{"compound": "LaInGe", "space_group": "No. 156", "method": "GGA-PBEsol", "bulk modulus K [GPa]": 59}
{"compound": "Ca2AuN", "space_group": "No. 166", "method": "PET-OMat-S (machine-learned potential)", "bulk modulus K [GPa]": 55}